When interstitial H near the Ge(001)/GeO2 interface (0.3 Å deep in the amorphous GeO2 measured from interface #1, number of bonds: 1 to O for charge +1 e, 1 to Ge for charge -1 e) is calculated with TASK (remark: one site in one model; one charge is only metastable; includes a wider rearrangement of the stack; the H stays a proton, with its electrons on the stack's own atoms; not converged with the cell's size; the same calculation in HSE06 missed its lab check), the ε(+1/0) − E_VBM, Ge is 1.61 eV and the ε(0/-1) − E_VBM, Ge is -0.96 eV.

When boron replacing a dangling-bond germanium atom back-bonded to three germanium atoms close to the Ge(001)–Al2O3 interface (bottom interface Ge(001)/Al2O3, no. 2, 0.5 Å on the Ge side) is calculated with r²SCAN (remark: one site in one model; the same calculation in HSE06 missed its lab check), the ε(0/-1) − E_VBM, Ge is 0.16 eV.

When interstitial O near the Ge(001)/HfO2 interface (5.9 Å into the amorphous HfO2 from interface 1, the upper (001) face of Ge against HfO2, bonded to 3 Hf + 1 O at charge 0, bonded to 3 Hf at charge -2) is calculated with TASK (remark: one site in one model; one charge is only metastable; includes a wider rearrangement of the stack; the defect moves or rebonds away from this site; its depth differs with its charge; the same calculation in HSE06 missed its lab check), the ε(0/-2) − E_VBM, Ge is -0.57 eV and the ε(-1/-2) − E_VBM, Ge is -1.31 eV.